DFT results

Within HSE06@PBE, a neutral Oᵢ center in PbCdSSe (space group No. 160) (28 atoms/cell) is found to have a calculated largest spacing between adjacent energy levels near the Fermi level of 1.195 eV and a calculated E_LUMO − E_HOMO of 1.195 eV.
A two-dimensional crystal of LiAuI₄ (space group No. 14) (1 monolayer) was studied in PBEsol+D3, where its ionization potential (IP) equals 5.98 eV.
WMo₃ (space group No. 123) was studied in DFT-PBEsol (remark: doubtful), where its average band velocity magnitude at E_F equals 4.982 10⁵ m/s.
A Cu_Ni center in CoNiSi₄ (space group No. 123) (sublattice concentration 1/4) was studied in WC, where its near-Fermi-level density of states (DOS, window half-width ≈ 0.4 eV) equals 0.195 states/eV per atom.
The (112̄0) facet of CdZnTe₂ (space group No. 160) (6.6 Å thick film) was studied in DFT-PBE, where its electron affinity χ equals 3.31 eV.
CsRbLi4I6 (space group C2/m) was studied in DFT-PBE, where its atomic volume equals 37.3 Å³/atom.
Within rev-vdW-DF2, the (101̄0) facet of hafnium(III) nitride (space group No. 194) (10.8 Å thick film) is found to have a work function of 4.12 eV. In the lab, HfN (Fm-3m) shows a work function of 3.7 eV.
The (010) facet of SnGeO₄ (space group No. 65) (9.8 Å thick film) was studied in DFT-PBEsol, where its electron affinity χ equals 6.25 eV.
Within DFT-r2SCAN, a neutral V_Ge center in GeSi₄C (space group No. 156) (supercell size: 24 atoms, reference: pure elements) is found to have a formation enthalpy of 3.38 eV.
Within WC, a slab cut parallel to the (110) plane of indium monoarsenide (approximately 9 Å thick, with N on the outermost As sites) is found to have a calculated E_gap of 0.21 eV.
A Cd_Sb center (next to 2 Se and 4 Te) in BiSb₃Se₃Te₃ (space group No. 1) (sublattice concentration 1/9) was studied in PET-OMat-S+D3(BJ) (machine-learned potential), where its substitution energy equals -0.31 eV.
Within DFT-PBEsol, a slab cut parallel to the (110) plane of BPC₂ (~11 Å slab cut parallel to {112} of the tetragonal parent structure, with In occupying the outermost B sites) is found to have an electron affinity χ of 4.47 eV.